Calculated properties

am-InGaZnO4, O atom (neighbours Ga at 1.96 Å (which has 4 O), Ga at 2.00 Å (4 O), Ga at 2.02 Å (5 O), In at 2.17 Å (5 O); 2.41 Å from the defect) at an O vacancy (charge +2; the missing O was bonded to 1 In, 2 Ga and 1 Zn; nearest metals In at 2.3 Å, Zn at 2.3 Å, Ga at 2.4 Å, Ga at 2.7 Å and Ga at 2.9 Å), broadening = 1 eV, energy calibrated to expt. ZnO peak
functional: LAK with a full core hole on r2SCAN geometries
remark: not checked against measurements; a learned potential made the glass; includes a lasting rearrangement of the glass
peak cross-section of the O K-edge absorption (1st of 3 peaks): 1.33 Mb
peak cross-section of the O K-edge absorption (2nd of 3 peaks): 0.87 Mb
peak cross-section of the O K-edge absorption (3rd of 3 peaks): 0.40 Mb